Computed values

crystal, method, remark, shortest Nb-Nb contact [Å]
Σ5 (110)/(7-10)[001] asymmetric tilt grain boundary in bcc Nb, r2SCAN meta-GGA, may depend on the cell's size, 2.57